Computed values

crystal	theory	remark	shortest C–Ti bond length between adsorbate and surface [angstrom]	shortest H–Ti bond length between adsorbate and surface [angstrom]	max. Ti-C bond length (adsorbate) [angstrom]	longest C–C bond in the adsorbed species [angstrom]	d(C–H) in the adsorbate [angstrom]
Ti(CH3)2Cp2 adsorbed on Si/Ti-terminated Ti5Si3(0001)	rev-vdW-DF2	the program warned about an electronic state	2.26	2.01	2.51	1.51	1.15